DFT results

Task: estimate the PET-OMAD-S (machine-learned potential) result for MgRh5 (R32) (at 6 GPa).
Answer: cell volume per atom 13 Å³ per atom

Task: estimate the PET-OMat-S (machine-learned potential) result for Sr₂HfO₄ (Pbam) ((001)-plane biaxial strain: +1.5%).
Answer: elastic strain energy 4.866 meV per atom and avg. in-plane stress (+ = tension) 3.353 GPa